crystal	space group	method	result
MgHfN2	I4_1/amd, tetragonal	HSE	calculated direct band gap 1.78 eV; calculated energy gap including spin-orbit interaction 1.72 eV; calculated lowest direct bandgap including spin-orbit interaction 1.72 eV
KSrY(BO3)2	P2_1/m, monoclinic	r²SCAN	calculated direct band gap 4.65 eV